Simulation summary

r²SCAN predicts that CoCa$_2$O$_3$Br (P4/nmm) (remark: doubtful: it includes the strain energy of another functional's geometry) has a formation energy of -2.34 eV atom⁻¹.
GGA-PBEsol predicts that Ga$_2$Ir$_2$Cd (P4/mbm) has a formation energy of -0.28 eV atom⁻¹.